Computed values

tetragonal Cd2ZnTe3 in I-4m2, (100)-oriented surface, film thickness 6.7 Å
functional: DFT (PBEsol)
electron affinity (EA): 3.70 eV

monoclinic Pb5Se2Te3 in C2/m, (010)-oriented surface, film thickness 12.6 Å
functional: revPBE
electron affinity (EA): 3.33 eV

Pb2SSe in Pmn21, (100) surface, 6.4 Å film
functional: hybrid DFT (HSE06)
electron affinity (EA): 3.67 eV

orthorhombic SnSi in Pmma, (100)-oriented surface, 10.5-Å-thick slab passivated with hydrogen
functional: TPSS
electron affinity (EA): 3.62 eV

Sn2SiGeSe8, 2D form
functional: HSE06@PBE
electron affinity (EA): 5.64 eV

cubic Na3SbS4 (sodium thioantimonate) in I-43m, (001)-oriented surface, film thickness 14.2 Å
functional: HSE06@PBE
electron affinity (EA): 3.78 eV

3C-SiC in F-43m, (110) surface, 9.2 Å film, hydrogen-capped
functional: DFT (PBE)
electron affinity (EA): 3.09 eV

BiSb3Se4Te2, 2D form
functional: DFT (PBEsol)
electron affinity (EA): 4.73 eV

rhombohedral InGaNAs in R3m, (11-20)-oriented surface, film thickness 5.6 Å
functional: DFT (r2SCAN)
electron affinity (EA): 4.59 eV

monoclinic Ir2SbAsS2 in P21, (001)-oriented surface, film thickness 17.7 Å
functional: DFT (LDA)
electron affinity (EA): 4.81 eV

orthorhombic ZrSSe in Imma, (110)-oriented surface, film thickness 10.7 Å
functional: HSE06@PBE
electron affinity (EA): 4.70 eV

orthorhombic SiO2 (silicon dioxide) in Pna21, (010)-oriented surface, film thickness 10.7 Å
functional: DFT (r2SCAN)
electron affinity (EA): 3.82 eV
lab value: SiO2 (amorphous): electron affinity 0.9 eV (298 K)

orthorhombic Au2O3 (auric oxide) in Fdd2, (010)-oriented surface, film thickness 12.8 Å
functional: DFT (PBE)
electron affinity (EA): 6.31 eV

α-SnO in P4/nmm, sheet, 4 layers
functional: PBE+D3(BJ)
electron affinity (EA): 3.93 eV
lab value: SnO (P4/nmm): electron affinity 3.8 eV (printed film about 4 nm thick, UPS)

monoclinic CsGeBr2Cl in Cm, (010)-oriented surface, film thickness 12.0 Å
functional: PBE+D3(BJ)
electron affinity (EA): 3.56 eV

BAs (boron arsenide), 2D form
functional: RPBE+D3
electron affinity (EA): 3.99 eV

monoclinic HfSSe in P2/m, 2D form, 2-layer
functional: HSE06@PBE
electron affinity (EA): 4.89 eV

PbS (lead(II) sulfide), 2D form
functional: DFT (LDA)
remark: doubtful
electron affinity (EA): 5.09 eV

hexagonal HfS2 (hafnium disulphide) in P63mc, 2D form, 1L
functional: PBE+D3(BJ)
electron affinity (EA): 5.14 eV

trigonal Ga2AlAs3 in P3m1, (11-20)-oriented surface, film thickness 4.1 Å
functional: DFT (r2SCAN)
electron affinity (EA): 3.62 eV

monoclinic W2MoS3Se3 in Cm, 2D form, 1L
functional: DFT (LDA)
remark: doubtful
electron affinity (EA): 3.81 eV

chalcopyrite silver thiogallate in I-42d, (110)-oriented surface, film thickness 10.0 Å
functional: DFT (r2SCAN)
electron affinity (EA): 4.07 eV

orthorhombic GeSiO4 in Pmn21, (010)-oriented surface, film thickness 8.7 Å
functional: PBE+D3(BJ)
electron affinity (EA): 5.13 eV

orthorhombic Ta2O5 (tantala) in Pmmn, (010)-oriented surface, film thickness 6.5 Å
functional: DFT (PBEsol)
electron affinity (EA): 3.79 eV
lab value: Ta2O5 (phase not stated): electron affinity 3.3 eV

hexagonal K3P (potassium phosphide) in P63/mmc, (0001)-oriented surface, film thickness 19.4 Å
functional: DFT (PBEsol)
electron affinity (EA): 1.63 eV

hexagonal BP (boron phosphide) in P63/mmc, 2D form, 4-layer
functional: hybrid DFT (HSE06)
electron affinity (EA): 4.86 eV

Si2As2O in Cmc21, (010) surface, 12.6 Å film
functional: HSE06@PBE
electron affinity (EA): 4.18 eV

Sr2ZrTiO6 in I4/m, (100) surface, 5.7 Å film
functional: DFT (PBE)
electron affinity (EA): 1.83 eV

MgZnO2, thin (001)-oriented layer, ~9 Å thick ({100} of the parent cubic lattice)
functional: vdW-DF2
electron affinity (EA): 3.37 eV

portlandite CaH2O2, 2D form, 2-layer
functional: DFT (LDA)
electron affinity (EA): 0.67 eV

BN in P-6m2, sheet, 1 layer
functional: HSE06@PBE
electron affinity (EA): 0.98 eV
lab value: BN (cubic, F-43m): electron affinity -0.3 eV

trigonal MgCdZn2O4 in P3m1, (11-20)-oriented surface, film thickness 6.5 Å
functional: DFT (LDA)
electron affinity (EA): 4.72 eV